DFT results

| Formula | Symmetry | Method | Reflectance (450 nm) [%] | Reflectance (550 nm) [%] | Reflectance (633 nm) [%] | Reflectance (650 nm) [%] |
|---|---|---|---|---|---|---|
| Y2Cu4Zn3Al | P-4m2, tetragonal | r²SCAN | 40 | 69 | 77 | 78 |
| Zr5SnP2 | I4/mcm, tetragonal | r²SCAN | 44 | 46 | 50 | 51 |
| LaAg3Au | I4mm, tetragonal | r²SCAN | 47 | 60 | 65 | 65 |
| V2CSe2 | R-3m | r²SCAN+rVV10 | 47 | 47 | 45 | 45 |
| Y4PdAu3 | Pmm2, orthorhombic | r²SCAN | 44 | 54 | 60 | 61 |
| ScMo5 | C2/m | r²SCAN | 57 | 61 | 63 | 63 |
| Hf4TiRh5 | P4/mmm, tetragonal | r²SCAN | 35 | 34 | 48 | 51 |
| Ba2LaIn2Bi4 | C2/m | r²SCAN+rVV10 | 48 | 46 | 42 | 42 |
| MgZrBi2 | P4/mmm, tetragonal | r²SCAN+rVV10 | 58 | 53 | 57 | 58 |
| Ti2Fe3Ge | P6_3/mmc, hexagonal | r²SCAN | 54 | 57 | 57 | 57 |
| BaAgZnIn2 | Imm2, orthorhombic | r²SCAN | 55 | 60 | 60 | 59 |
| ZrNbC2 | P4/mmm | r²SCAN | 40 | 34 | 31 | 30 |
| ScHfZnIn | P4mm, tetragonal | r²SCAN | 49 | 50 | 52 | 53 |
| Co3Ga | Pmmn, orthorhombic | r²SCAN | 56 | 66 | 69 | 70 |
| RhPtGa3 | Immm, orthorhombic | r²SCAN | 51 | 56 | 58 | 59 |
| CaLaNi | Cmcm | r²SCAN | 50 | 53 | 59 | 59 |
| CaMgPtSn | Cmc21 | r²SCAN | 47 | 46 | 48 | 48 |
| BaMg4 | I4/mmm, tetragonal | r²SCAN | 72 | 72 | 73 | 73 |
| GdGa2 | P6/mmm, hexagonal | r²SCAN | 44 | 42 | 48 | 51 |
| Zr3Zn11 | Immm, orthorhombic | r²SCAN | 43 | 48 | 53 | 54 |
| Y2Ga2Te | R-3m, rhombohedral | r²SCAN | 44 | 50 | 46 | 45 |
| HfTi2NiCu2Al3 | Amm2, orthorhombic | r²SCAN | 46 | 56 | 56 | 56 |
| CaAu8In2 | C2/m | r²SCAN | 72 | 77 | 78 | 78 |
| Y6ZnSi2 | Immm, orthorhombic | r²SCAN | 48 | 49 | 49 | 49 |